Simulation summary

r²SCAN predicts that a nanosheet of HfPtSe6Sn has an electron affinity (EA) of 4.87 eV.
HSEsol gives a (11-20) surface slab of Cd2HgMgTe4 (about 9 Å thick) an electron affinity (EA) of 3.73 eV.
HSE06@PBE gives the (101) Ge2Si surface (space group I4_1/amd) (11.6 Å film, hydrogen-capped) an electron affinity (EA) of 3.12 eV.
HSE06 gives the (11-20) AgS2Y surface (space group P3m1) (4.0 Å film) an electron affinity (EA) of 2.96 eV.
LDA predicts that the (010) AgInTe3Zr surface (space group P2_1/m) (8.2 Å film) has an electron affinity (EA) of 4.52 eV.
LDA predicts that the (100) surface of BaZnO2 (space group Pna21) (12.6 Å film) has an electron affinity (EA) of 1.42 eV.
r²SCAN predicts that the (101) alpha-cristobalite O2Si surface (space group P4_12_12) (8.2 Å film) has an electron affinity (EA) of 2.80 eV. When O2Si (amorphous) is measured, the electron affinity is 0.9 eV (298 K).
r²SCAN gives the (001) surface of Li2O (space group P42/mnm) (9.2 Å film) an electron affinity (EA) of 1.44 eV.
PBEsol gives the (010) GeO8TiZr2 surface (space group Cmmm) (10.0 Å film) an electron affinity (EA) of 5.93 eV.
HISS predicts that the (100) surface of Na4GaI5 (space group C2/m) (6.6 Å film) has an electron affinity (EA) of 2.28 eV.
r²SCAN predicts that the (110) CClO2Pb surface (space group C2/m) (4.1 Å film) has an electron affinity (EA) of 3.41 eV.
HSE12 gives a (010) surface slab of Ca2O6PbSn (about 12 Å thick (on the ordered crystal's own axes)) an electron affinity (EA) of 4.87 eV.
r²SCAN gives the (100) surface of InAl4As3Sb2 (space group C2) (9.4 Å film) (remark: doubtful: this method may have relaxed the cell to another structure than the given one) an electron affinity (EA) of 4.49 eV.
TASK predicts that the (100) HgMgS2 surface (space group Pna2_1) (3.5 Å film) has an electron affinity (EA) of 2.74 eV.
rVV10 gives a nanosheet of Mn2S6Sn (space group C2/m) (1 layer) an electron affinity (EA) of 5.99 eV.
HSE06 gives the (001) CoGeTe surface (space group Pbca) (16.5 Å film) an electron affinity (EA) of 4.46 eV.
r²SCAN+D3(BJ) predicts that a nanosheet of AsSn (space group R3m) (1 layer) has an electron affinity (EA) of 4.08 eV.
HSE03 predicts that the (110) BaF6Zr surface (space group Cmme) (15.8 Å film) has an electron affinity (EA) of 1.46 eV.
rSCAN predicts that a nanosheet of BiSbSeTe2 (space group R3m) (3 layers) (remark: doubtful) has an electron affinity (EA) of 4.98 eV.
PBEsol gives the (001) surface of MgCd4O5 (space group I4/m) (6.9 Å film) an electron affinity (EA) of 4.58 eV.
r²SCAN-L gives a nanosheet of Pt4S3Se5 (space group Pm) (1 layer) (remark: doubtful) an electron affinity (EA) of 4.28 eV.
HSE06 predicts that a nanosheet of Bi2S2Se has an electron affinity (EA) of 5.22 eV.
PBEsol gives the (10-10) Cl2INa surface (space group P6_3/mmc) (7.6 Å film) an electron affinity (EA) of 4.59 eV.
HISS predicts that the (10-10) BiGaTe2 surface (space group R-3m) (7.6 Å film) has an electron affinity (EA) of 4.22 eV.